1. a-In–Ga–Zn–O with cation ratio In:Ga:Zn = 4:1:1, In atom (bonded to 5 O; to 4 O without the defect; 3.71 Å from the defect) at an O vacancy holding two H (charge 0; as two H on metals; the missing O was bonded to 4 In; nearest metals In at 2.2 Å, In at 2.2 Å, In at 2.2 Å, In at 2.3 Å and In at 3.7 Å): r2SCAN (remark: not checked against measurements; a learned potential made the glass; includes a lasting rearrangement of the glass; with the core hole its sign may differ) initial-state ΔBE(In 1s) vs. the In mean in the defect-free film -0.10 eV, initial-state In 1s core-level binding energy shift relative to the same atom in the defect-free structure -0.05 eV
2. Si(110) with a single hydrogen atom chemisorbed on each first-layer silicon atom, etch step (*Si)SiH3 + H(g) → *Si• + SiH4(g) (H• breaking the last Si-Si back bond; once the site has reacted with 2 H2), 1.25 nm² cell: RPBE//r2SCAN+rVV10 (remark: not checked against measurements; may include the relief of strain in an etched pit) overall reaction energy (isolated reactants to isolated products) -2.72 eV, reaction energy ΔEr (free reactants to adsorbed products, desorption excluded) -2.46 eV, desorption energy E_des of the volatile product -0.26 eV
3. Te-site H in free-standing 2H-MoTe2 single layer: rev-vdW-DF2 (remark: its spin or shape changed in this method; a lower bound, as the guest's own compounds aren't counted; not checked against measurements) energy of formation when neutral, molybdenum-rich, taking hydrogen from H2 gas 1.69 eV, energy of formation when neutral, tellurium-rich, taking hydrogen from H2 gas 1.96 eV
4. HfCl4 adsorbed on Ge(100)-(2×1), with one H on each dimer atom, coverage 0.78 per nm², intact: ωB97M-V//r2SCAN+rVV10 (remark: not checked against measurements) binding energy to the surface (negative if bound) -0.68 eV